Calculated properties

compound  system  theory  remark  h_Si above the clean-surface top atomic plane [Å]  d_min(Si–Cu) [Å]  Bader charge on Si [e]
Si at a subsurface interstitial site of Cu(100)  Si in its lowest-energy position at 2.15–4.3 Å depth, 1.7 atoms nm⁻²  rev-vdW-DF2  metastable, as a structure with a displaced host atom lies over 1 eV lower  -4.04  2.11  0.59